DFT results

With MACE-MPA-0 (machine-learned potential), we obtain for Pb7Se2Te5 (C2/m) a volume of 33.9 Å³ per atom.
Calculations on CdHg3ZnTe5 (R3m) with optB86b-vdW+U yield a volume of 34.1 Å³ per atom.
With PET-OMAD-S (machine-learned potential), we obtain for La2SeO5 (Aem2) a volume of 17.3 Å³ per atom.
With HSE06 hybrid DFT, we obtain for NaLi2Ag3C6 (R32) a volume of 18.6 Å³ per atom.